| Compound | Case | Functional | Remark | Mean bond length of oxygen with 4 cation neighbours on the positively polarised face [Å] | Average Bader charge of 4-fold coordinated O on the positive polar surface [e] |
|---|---|---|---|---|---|
| slab model of the orthorhombic Pca21 Hf0.5Zr0.5O2 (100) surface (free-standing, 6 cation layers) | polar axis c, Hf and Zr in alternate planes, with 2 NH3 taken up on each face per 26 Å² cell | r2SCAN+rVV10 | not checked against measurements | 2.25 | -1.35 |
| slab model of the orthorhombic Pca21 HfO2 (111) surface (free-standing, 5 cation layers) | polar axis c, with 1 NH3 taken up on each face per 45 Å² cell | r2SCAN+rVV10 | not checked against measurements | 2.17 | -1.35 |